First-principles data

compound  symmetry  functional  remark  lowest optical phonon frequency at Γ (imaginary shown as negative) [1/cm]
ordered Hf0.75Ti0.25As  #156  r²SCAN  -  78.95
ordered Ba0.5Sr0.5WO4  #119  PBEsol  -  52.78
AuCuF6  P21/c  PBEsol  -  59.62
Rb5Cl4I  I4/mmm  PET-OMat-S (machine-learned potential)  -  19.85
Cd2P2Ra  #164  PET-MAD-S 1.6 (machine-learned potential)  -  53.42
Ni5PPt6  #71  PBEsol  -  62.97
Ba2CaO6Ta  #12  PBEsol  -  45.17
NiRuY2  #123  SevenNet-0 (machine-learned potential)  -  90.68
CoZnZr  #189  MACE-MPA-0 (machine-learned potential)  -  105.4
CoFe2Pt3  #10  SevenNet-0 (machine-learned potential)  -  15.73
BaPd2SbSn  #11  PET-OMat-S (machine-learned potential)  -  34.64
O8Rb  #12  PBEsol  -  -65.43
CaGa2SiN4  I-42m  PET-OMat-S (machine-learned potential)  -  184.6
GeMn2Rh3  #65  PBEsol  -  100.8
PtPd6Au2  C2/m  EAM (force field)  -  61.84
FeMnSi  #189  PBEsol  -  147.3
Fe9Pd2Pt  #164  PBEsol  -  67.92
ordered Ta0.8Nb0.2Mo  #123  PBEsol  -  45.01
AuPdSbSn  #156  PBEsol  -  66.29
La6Co2N  C2/m  PBEsol  -  38.62
ordered Ga0.7Al0.3  #12  PBEsol  -  51.50
CoFeMn2  #119  PBEsol  doubtful  202.2
IrNb2Pd  #123  PBEsol  -  102.3
ordered W0.5Mo0.5AlN2  #156  PET-MAD-S 1.6 (machine-learned potential)  -  62.54